Computed values

formula, system, functional, remark, substitutional energy [eV]
powellite (calcium molybdate), "Cr-on-Mo substitution (Cr_Mo), 1 of 4 replaced", mBEEF, doubtful: it includes the strain energy of another functional's geometry, 2.22